Simulation summary

Calculations on Nb₄AsP₃ (C2, No. 5) with revTPSS yield a DOS near EF (about ±0.2 eV) of 0.124 states/eV per atom.
With DFT (LDA), we obtain for AlScO₃ (P6₃/mmc, No. 194) a Debye temperature from elastic constants of 808.7 K.
When unstrained ZnSe (cubic, F-43m) is measured, the electron mass is 0.16 m_e. With DFT-PBE, we obtain for 2H-ZnSe (-0.75% biaxial strain in the (0001) plane) a me* of 0.10 m0.
Calculations on Mn₁₁HoEr₂C₄ (Cmmm, No. 65) with DFT-PBE yield a lattice parameter a of 5.162 Å, a b-axis length of 8.863 Å and a lattice parameter c of 9.591 Å.
Calculations on Ti₃ZrSi₂Ge₂ (Pm, No. 6) (+1.6% biaxial strain in the (010) plane) with DFT-r2SCAN yield an average volume per atom of 16 Å³ per atom.
Calculations on Sn₃Pb₂CaO₉ (P4mm, No. 99) with DFT-PBEsol (remark: doubtful) yield a hole effective mass mh* harmonically averaged over directions of 1.624 m0.
With PET-OMat-S (machine-learned potential), we obtain for YSc₄N₅ (I4/mmm, No. 139) (+0.5% uniaxial strain along [001]) an energy difference ΔE with respect to the unstrained lattice of 0.283 meV/atom and a tension-positive uniaxial stress of 1.513 GPa.
Calculations on Bi₅SbSe₄Te₅ (Cm, No. 8) (+2.4% biaxial strain in the (001) plane, other dimensions held) with PBE+D3(BJ) yield an energy difference ΔE with respect to the unstrained lattice of 10.32 meV/atom and a mean biaxial stress (tension positive) of 2.128 GPa.
With DFT-PBEsol, we obtain for Ga₂CdS₂Se₂ (C2, No. 5) a calculated lowest direct bandgap of 1.664 eV.
Calculations on ZrNbO₄ (P-4m2, No. 115) (+1.2% biaxial strain in the (001) plane) with DFT-r2SCAN yield a calculated energy gap of 0.0 eV.
With DFT-PBEsol, we obtain for Ti₃Zr₂N₅ (C2/m, No. 12) (+3% uniaxial strain along [001]) an average volume per atom of 11 Å³ per atom.
With PET-MAD-S 1.6 (machine-learned potential), we obtain for HfNbTi2Si4 (Pmm2) an average volume per atom of 16 Å³ per atom.